First-principles data

1. L21 MnCo2Si, As_Si, 1-in-8 replacement: DFT (PBEsol) mean density of states in a window of roughly ±0.4 eV centred on E_F 0.394 states/eV per atom, spin polarisation of the electronic states near the Fermi level 51.90 %, total spin moment m_s of the cell 41 μB, maximum local spin moment 2.986 μB
2. Ta2NbMoSe8 (Imm2), P substituting for Se (site 4 of 4), 1 in 16: HSE03 (remark: doubtful: the cells may differ in a second way, such as a distortion that only some of them made, so their differences needn't come from the stated change) mean density of states in a window of roughly ±0.4 eV centred on E_F 0.410 states/eV per atom